Task: estimate the r²SCAN result for the (10-12) surface of PdBi (space group P63/mmc).
Answer: work function 4.45 eV

Q: What does r²SCAN give for a (221) slab of PaOs3B (space group Pm-3m)?
A: The work function is 4.43 eV.

Q: What does r²SCAN give for the (210) surface of cubic perovskite BaNbO3 (space group Pm-3m)?
A: The work function is 2.13 eV.

Q: What does r2SCAN+D4 give for a (01-15) slab of HfZr (space group R-3m)?
A: The work function is 3.81 eV.

Task: estimate the r²SCAN result for a (112) slab of Na2BaO (space group P4/nmm).
Answer: work function 2.16 eV

Task: estimate the GGA-PBEsol result for a (01-15) slab of Y4NiRh2Pd (space group R-3m) (non-spin-polarized).
Answer: work function 3.23 eV

Q: What does r²SCAN give for a (103) slab of HfZrCu (space group P4/nmm)?
A: The work function is 3.99 eV.

Q: What does GGA-PBEsol give for a (211) slab of Ca3AlO (space group Pm-3m)?
A: The work function is 2.83 eV.

Q: What does r2SCAN+rVV10 give for a (111) slab of ScMgAl2 (space group P4/mmm)?
A: The work function is 3.99 eV.

Q: What does r²SCAN give for the (101) surface of Y2Zr2N3 (space group C2/m)?
A: The work function is 2.34 eV.

Task: estimate the r²SCAN result for the (001) surface of Pd2Cu11Zn7 (space group I4/mmm) (another cut).
Answer: work function 4.21 eV

Q: What does r²SCAN give for a (110) slab of CsCl-type CaPd (space group Pm-3m)?
A: The work function is 3.11 eV.

Q: What does r²SCAN give for a (10-2) slab of FeCoGe2 (space group P2_1)?
A: The work function is 4.57 eV.

Q: What does r2SCAN+rVV10 give for a (211) slab of AgTe3 (space group Im-3m)?
A: The work function is 4.81 eV.

Q: What does r²SCAN give for a (012) slab of K2GeH2 (space group P-1)?
A: The work function is 1.86 eV.

Q: What does r²SCAN give for a (310) slab of MoRe2B6 (space group Cmcm)?
A: The work function is 4.58 eV.

Q: What does r2SCAN+rVV10 give for the (011) surface of Ti3Ru3AsP2 (space group Pnma)?
A: The work function is 4.16 eV.

Task: estimate the r²SCAN result for the (110) surface of LiInGa2 (space group P4/mmm).
Answer: work function 4.03 eV

Task: estimate the r²SCAN result for a (101) slab of ZrTaB4 (space group Immm).
Answer: work function 3.54 eV

Task: estimate the r²SCAN result for a (0001) slab of Pt3In2S2 (space group R-3m).
Answer: work function 4.63 eV

Q: What does r2SCAN+rVV10 give for a (110) slab of ZnGaAl2 (space group P4/mmm)?
A: The work function is 4.13 eV.

Task: estimate the r²SCAN result for a (11-23) slab of Ta3N (space group R-3c).
Answer: work function 4.47 eV

Task: estimate the r2SCAN+rVV10 result for the (221) surface of TlGeO3 (space group Pm-3m).
Answer: work function 5.28 eV

Task: estimate the r²SCAN result for a (110) slab of FeSi-type RhSn.
Answer: work function 4.65 eV

Task: estimate the r²SCAN result for a (110) slab of MnCr2O6 (space group P4_2/mnm).
Answer: work function 6.45 eV

Q: What does r²SCAN give for a (101) slab of Na4Au2O (space group I4/mmm)?
A: The work function is 2.50 eV.

Task: estimate the r²SCAN result for a (102) slab of Hf2Zr2CuAu (space group P4/mmm).
Answer: work function 3.90 eV

Q: What does r²SCAN give for a (01-12) slab of Hf6Al7 (space group R-3m)?
A: The work function is 3.94 eV.

Task: estimate the GGA-PBEsol result for a (107) slab of Cs2K3O (space group Immm).
Answer: work function 2.02 eV

Q: What does GGA-PBEsol give for a (110) slab of iron diantimonide (space group Pnnm) (non-spin-polarized)?
A: The work function is 4.25 eV.

Q: What does r²SCAN give for the (110) surface of Fe3Ge (space group Pm-3m)?
A: The work function is 4.03 eV.

Q: What does r²SCAN give for the (310) surface of Zr3Si2 (space group P4/mbm)?
A: The work function is 3.78 eV.